Computed values

Q: What does r2SCAN on HSE06 geometries give for a complex of hafnium replacing aluminum and magnesium replacing aluminum (Hf_Al–Mg_Al) in theta-Al2O3 [C2/m, no. 12] (charge +1, spin 1/2, on the Al site with 6 O at a mean 1.93 Å and the Al site with 6 O at a mean 1.93 Å, about C1 symmetry, nucleus: O with 2 Al at 1.73 Å and 1 Mg at 1.97 Å, 2.9 Å from the atom with the most spin) (remark: HSE06, which gave the structure, may spread the hole too far)?
A: The C_Q(¹⁷O) is 2.67 MHz and the spin-up minus spin-down electron count in the atom's Voronoi cell is 0.044 electrons.

Task: estimate the rev-vdW-DF2 result for interstitial P in the subsurface region of the Si-terminated C49 TiSi2(021) surface (axes a < c < b, 1.2 P atoms/nm², most stable site up to 2.37 Å deep) (remark: this method missed its lab check on pure metals; the real surface would probably be partly covered by its own adatoms; a host atom moved far off its site; metastable, as a structure with a displaced host atom lies over 1 eV lower).
Answer: absorption energy of P relative to PH3(g) − 3/2 H2(g) (negative = exothermic) 2.32 eV and energy with respect to surface-adsorbed P 3.57 eV

Q: What does HSE06 give for V_O + N near the GeO2/Ge(001) interface (in the amorphous GeO2, 0.4 Å away from interface 1) (remark: one site in one model; this method missed its lab check)?
A: The thermodynamic transition level ε(+1/-1) relative to the Ge valence band maximum is 0.05 eV.

Q: What does r2SCAN+rVV10 give for the etch step (*Si)2(*SiH)SiF + HF(g) + H2O(g) → (*Si)(*SiH)SiF2 + *SiH + H2O(g) (HF breaking the Si-Si back bond, with H2O as the proton's relay; doped with P; P in place of a subsurface Si, two bonds from the site) on H/Si(100)-(2×1) with H-Si-Si-H dimers (1.18 nm² slab model) (remark: for very heavy doping, and the dopant's effect is uncertain by about 0.1 eV)?
A: The change in outward dipole moment per cell after the reaction step and removal of any gaseous product, relative to the surface before the step is -0.21 e Å.

Q: What does RPBE//rev-vdW-DF2 give for the reaction AlH2(Me-amd)* → AlH2* + Me-amd* on Cu(111) (Me-amd: N,N'-dimethylacetamidinate) (remark: this method puts whole depositions too far uphill)?
A: The Δ_rE for separately adsorbed species is 0.44 eV.

Task: estimate the harmonic transition-state theory on rev-vdW-DF2 result for the reaction Mo(CH2CHCH2)Cp(CO)2* + H* → Mo(CH2CHCH2)(CO)2* + CpH* on Mo(321) (remark: this method missed its lab check on barriers; the barrier may be far too high, as the path may not begin at the reactant's lowest pose; only an estimate, as no saddle converged).
Answer: common logarithm of the rate constant of the back reaction in s⁻¹ per site, at 300 °C and unit coverages 0.0

Q: What does RPBE//r2SCAN+rVV10 give for the reaction Ti(NMe2)4 → Ti(NMe2)3* + NMe2* (dissociative adsorption) on adsorbate-free Pd(111) (lateral cell area of 1.05 nm²) (remark: not checked against measurements; its electronic state is in doubt)?
A: The energy of adsorption before reaction, with negative values for bound states is 0.95 eV, the reaction energy ΔE, separated reactants → product is 1.72 eV and the reaction energy ΔE, separated reactants → product, at the most favorable site found is 1.18 eV.

Task: estimate the r2SCAN+rVV10 result for the reaction Zr-O-H* + SiH3(NiPr2) → Zr-O-SiH3* + HNiPr2 (next cycle's ligand exchange; following O-H* + ZrCl4 → O-ZrCl3* + HCl and then O-ZrCl3* + H2O → O-ZrCl2(OH)* + HCl and then O-ZrCl2(OH)* + H2O → O-ZrCl(OH)2* + HCl and then O-ZrCl(OH)2* + H2O → O-Zr(OH)3* + HCl; the grafted Zr is bonded to one O and one OH of the surface) on (101)-oriented alpha-cristobalite SiO2 with a silanol number of 4.9 OH/nm2 (all single silanols) (lateral cell size 1.63 nm²) (remark: not checked against measurements).
Answer: energy change on reactant adsorption (adsorbed minus separated) -1.04 eV and ΔE_rxn (separated reactants → separated products) -0.80 eV

Task: estimate the r2SCAN+rVV10 result for the band of the bend of OH bonded to In and Zn (the lower in wavenumber of 2 such; one mode per cell) at the reacting site before the step O-H* + O-SiH2(NHtBu)* → (O)2SiH2* + tBuNH2 (earlier: SiH2(NHtBu)2 binds at O-H and loses NHtBu as tBuNH2) on InGaZnO4 (amorphous, surface OH: 6.9 nm⁻²) (A_cell = 1.2 nm²) (remark: such values missed their lab check in r2SCAN+rVV10; one small patch, and a learned potential made the glass; less sure, as it couples to atoms that were held).
Answer: harmonic vibrational frequency 628 cm-1 and harmonic vibrational frequency upon H-to-D isotopic substitution 466 cm-1

Q: What does TASK give for near-interface C_O plus H in an a-HfO2/a-In3GaZn2O8 stack (in the amorphous In3GaZn2O8, 0.5 Å away from interface 1) (remark: one site in one model; shallow levels aren't counted; the passivant doesn't stay bonded at the defect; the defect moves or rebonds away from this site)?
A: The stable charge state at the VBM of amorphous In3GaZn2O8 is 7 e and the defect charge state with the Fermi level at the conduction band edge of amorphous In3GaZn2O8 is -1 e.

Q: What does r2SCAN+rVV10 give for one CO2 molecule in amorphous phase of TiSi2O6 (at one cell's bottleneck, in a ring of 3 Ti, 5 Si and 8 O atoms, centred 2.22 Å from the nearest atom of the undisturbed glass, closest contact O to O 2.50 Å, at the transition state) (remark: a learned potential made the glass; bonds of the glass change; for the intact gas, which may also react with the glass; counted from a lower form of the glass)?
A: The 7th highest harmonic eigenfrequency of the guest with the glass immobilised is 210 cm-1 and the 8th highest harmonic eigenfrequency of the guest with the glass immobilised is 110 cm-1.

Q: What does RPBE//rev-vdW-DF2 give for the reaction iPr-dad* → CH3CH(CH3)NCHCHNC(CH3)CH3* + H* on Ni(111) (iPr-dad: 1,4-diisopropyl-1,4-diazabutadiene)?
A: The activation energy (E_a) relative to the adsorbed reactant state is 0.98 eV and the E_TS − E(gas-phase reactant) is 0.89 eV.

Task: estimate the HSE06 on r2SCAN geometries result for an O atom (bonded to 1 Ga and 3 Zn; 3.27 Å from the defect) at interstitial H (charge -1; as a hydroxyl; nearest metals Zn at 2.4 Å, Ga at 2.6 Å, Zn at 2.6 Å, Ga at 2.6 Å and Zn at 3.0 Å) in amorphous oxide of Ga and Zn in the atomic ratio 1:2 (remark: such values missed their lab check; a learned potential made the glass; metals trap two of the electrons, and in HSE06 such forms are almost never as stable as charge +1).
Answer: ¹⁷O quadrupole coupling constant (C_Q) 2.21 MHz

Task: estimate the r2SCAN molecular dynamics result for one impact of a neutral 75 eV Ar atom on bare Ru(0001) slab (launched straight down at a 0 K slab, toward a spot 0.1 Å from the highest Ru atom, on a line 0.10 Å from a top Ru and 1.48 Å from another Ru 2.0 Å below the top, depths counted down from the highest host atom, negative values lying above it) (remark: one trajectory, not a mean).
Answer: increase in potential energy at t = 552.4 fs 16.26 eV

Q: What does PBEsol give for zinc blende GaN co-doped with 4.17% Be and 4.17% Ge on the cation sites (zero pressure, one Ga44Be2Ge2N48 SQS) (remark: not checked against measurements)?
A: The unit-cell parameter a is 4.476 Å.

Task: estimate the RPBE//rev-vdW-DF2 result for the decomposition of N2H4* to NH2NH* + H* over Rh(211) in the presence of coadsorbed cyclopentadienyl (Cp) at 1.7 nm⁻² (lateral cell area: 1.78 nm²) (remark: the search may have missed a lower arrangement of the layer; any barrier to entering the layer is left out).
Answer: E_TS − E(gas-phase reactant) 0.21 eV

Q: What does optB88-vdW//rev-vdW-DF2 give for the reaction SiH2I2* → SiHI2* + H* on Si-terminated NiSi2(111) precovered with 15.6 Ni per nm² (1.15 nm² cell) (remark: not checked against measurements; an adsorbed state may be short-lived; it may split as it lands)?
A: The Δ_rE for separately adsorbed species is 0.08 eV.

Task: estimate the DD-PBE0 on HSE06 geometries result for rhodium replacing gallium (Rh_Ga) in monoclinic Ga2O3 (charge +1, spin 1/2, on the Ga site with 6 O at a mean 2.00 Å, about Cs symmetry, nucleus: Ga with 4 O at 1.82 to 1.88 Å, 3.36 Å from the atom with the most spin, mean of 2 alike) (remark: the isotropic part lacks core polarization).
Answer: Fermi contact term for ⁶⁹Ga -17.7 MHz and ⁶⁹Ga anisotropic hyperfine parameter b (A∥ = a + 2b) -0.43 MHz

Q: What does HSE06 ΔSCF on r2SCAN+rVV10 geometries give for a surface Si atom (bonded to 3 C, and to N of the adsorbate; 0.1 Å below the adsorbate-free surface's top heavy atom) beside intact adsorbed aniline on bare 4H-SiC(11-20) (coverage 0.93 per nm²)?
A: The E_B(Si 2p3/2) (adsorbate-free surface E_vac = 0, calibrated to one experimental line) is 105.58 eV and the Si 2p3/2 core-level shift with respect to the substrate line is 0.01 eV.

Q: What does r2SCAN give for polar orthorhombic (Pca21) ZrO2 with In on 6.25% of the cation sites and compensating vacancies on 1.56% of the O sites (Zr30In2O63 SQS (one configuration), (111) film strained biaxially by -2%, collective polarization reversal, o-t-o path) (remark: not checked against measurements)?
A: The transition-state energy for polarization switching, relative to the initial polar state is 23.2 meV per formula unit, the E_reversed − E_initial (dopants fixed in place) is 6.6 meV per formula unit and the ferroelectric polarization P_s along c, half of the total reversal 2P_s is 50.4 μC/cm².

Q: What does transition-state theory with Eckart tunneling on PW6B95-D3(BJ)//ωB97X-D3(BJ) give for the gas-phase ligand-exchange reaction WH(O)2Cl + SiH4 → WH2(O)2 + SiH3Cl (remark: not checked against measurements)?
A: The base-10 logarithm of the limiting high-pressure rate constant k_∞ in cm³ molecule⁻¹ s⁻¹ at 100 °C is -26.9, the base-10 logarithm of the limiting high-pressure rate constant k_∞ in cm³ molecule⁻¹ s⁻¹ at 200 °C is -24.0, the base-10 logarithm of the limiting high-pressure rate constant k_∞ in cm³ molecule⁻¹ s⁻¹ at 300 °C is -22.1 and the base-10 logarithm of the limiting high-pressure rate constant k_∞ in cm³ molecule⁻¹ s⁻¹ at 400 °C is -20.8.

Q: What does LC-ωPBE-D3(BJ)/SMD//B3LYP-D4 give for cleavage of Si-C in SiF3-CH2NH2(aq) under acid hydrolysis by H3O⁺, cluster model of an as-deposited or plasma-exposed low-k dielectric film (associative pathway, 3 additional explicit waters, etchant concentration 1 mol/L) (remark: this method missed its lab check; the change with temperature is unreliable)?
A: The lg(k/s⁻¹) per bond from Eyring theory at 80 °C and c(etchant) = 1 mol/L is -6.1 and the lg(k/s⁻¹) per bond from Eyring theory at 160 °C and c(etchant) = 1 mol/L is -2.7.

Task: estimate the PBEsol result for a (100) superlattice of anatase TiO2 and ZrO2 (2 and 2 cation planes in turn, stress-free, space group P2/c, the ideal anatase cell's axes, single domain at 0 K and fixed strain) (remark: the same calculation in r2SCAN+rVV10 missed its lab check).
Answer: min. principal dielectric constant (static) 19.9, intermediate principal value of the static permittivity tensor 27.8 and largest principal static dielectric constant 48.9

Task: estimate the HSE06 on r2SCAN geometries result for bulk ZnSe (F-43m) in which As substitutes for 6.25% of the Se (N_As = 1.4×10²¹ cm⁻³) (periodically doped with neutral impurities, r2SCAN cell parameters from before doping, excluding SOC) (remark: not checked against measurements).
Answer: energy of the VBM above the Fermi level for the undoped host at the same hole concentration, assuming rigid bands 0.231 eV and N(E_F) of the undoped host with rigid bands at the same hole concentration 9.2e+21 per eV per cm³